Computed values

| crystal | system | method | result | lab value |
|---|---|---|---|---|
| alpha-rhodium(III) oxide | structure from r2SCAN relaxation | an optimally tuned hybrid with spin-orbit coupling | theoretical band gap E_g 1.52 eV | band gap 1.4 eV (I) |
| full-Heusler Pd2TiSn | - | vdW-DF2 | net magnetic moment μ 0.00 μB/atom | - |